Simulation summary

crystal & case & method & remark & initial-state contribution to the substrate-referenced titanium 2p3/2 binding-energy shift [eV] \\
\hline
bare TiO$_2$ anatase (101) surface & surface Ti atom (bonded to 5 O, and to S of the adsorbate; 0.8 Å below the adsorbate-free surface's top heavy atom) beside intact adsorbed thiophene, surface coverage 0.86 nm⁻² & r²SCAN ΔSCF on r²SCAN+rVV10 geometries & its lab check passed, but had no case like this; less sure for a transition metal in a compound & -0.26 \\